{"compound": "Ta5W4Pt", "space_group": "P4/mmm", "system": "(101) surface, 12.7 Å film", "method": "r2SCAN", "γ_surf [J m⁻²]": 3.37}
{"compound": "Ag2HgGeS2Te2", "space_group": "Fmm2, #42", "system": "(1 1 0) slab, 9.0 Å film", "method": "HSE06", "remark": "doubtful: it includes the strain energy of another functional's geometry", "γ_surf [J m⁻²]": 0.21}
{"compound": "CsLi2BiBr6", "space_group": "R-3, #148", "system": "(11-20) slab, 6.9 Å film", "method": "r2SCAN", "γ_surf [J m⁻²]": 0.13}
{"compound": "YMoN3", "space_group": "C2/c, #15", "system": "(0 0 1) slab, 8.6 Å film", "method": "N12", "remark": "doubtful: it includes the strain energy of another functional's geometry", "γ_surf [J m⁻²]": 1.48}
{"compound": "Ti2Al", "space_group": "P6_3/mmc, #194", "system": "(10-10) slab, 7.8 Å film", "method": "HSE12s", "remark": "doubtful: it includes the strain energy of another functional's geometry", "γ_surf [J m⁻²]": 2.52}
{"compound": "BaSrBiAt", "space_group": "R3m, #160", "system": "(11-20) slab, 7.5 Å film", "method": "r2SCAN", "γ_surf [J m⁻²]": 0.53}
{"compound": "TiV3", "space_group": "P4/nmm, #129", "system": "(1 0 0) slab, 6.0 Å film", "method": "r2SCAN+rVV10", "γ_surf [J m⁻²]": 2.69}
{"compound": "MoPd5", "space_group": "Cmmm, #65", "system": "(0 1 0) slab, 17.4 Å film", "method": "r2SCAN", "γ_surf [J m⁻²]": 1.52}
{"compound": "VRh2Pt", "space_group": "Ama2, #40", "system": "(1 0 0) slab, 4.3 Å film", "method": "HISS", "remark": "doubtful: it includes the strain energy of another functional's geometry", "γ_surf [J m⁻²]": 2.26}
{"compound": "CaHfN2", "space_group": "R-3m, #166", "system": "(11-20) slab, 11.4 Å film", "method": "HSE12s", "remark": "doubtful: it includes the strain energy of another functional's geometry", "γ_surf [J m⁻²]": 2.34}
{"compound": "La6In2N", "space_group": "Fm-3m", "system": "(111) surface, 17.5 Å film", "method": "PET-OMat-S (machine-learned potential)", "γ_surf [J m⁻²]": 0.54}
{"compound": "Pb7Se6Te", "space_group": "C2/m, #12", "system": "(1 0 0) slab, 13.6 Å film", "method": "HSE06", "γ_surf [J m⁻²]": 0.24}